{"compound": "trigonal K₂Cd₃Te₄", "space_group": "P-3m1, #164", "system": "(01-11) surface plane", "method": "r2SCAN+rVV10", "surface formation energy [J m-2]": 0.3}